crystal, case, theory, remark, "(+1/-1) transition level below the conduction band minimum (most stable site for each charge state, hydride only for charge -1) [eV]", EC − ε(+1/-1) with each charge state at its lowest-energy site [eV]
H_i in amorphous InGaZnO4 with a low mass density of 4.75 g/cm³, independent structural model 8 with 168 atoms, hybrid DFT (HSE06), a learned potential made the glass; not checked against measurements; the RPA puts such levels lower in energy, -0.80, -0.43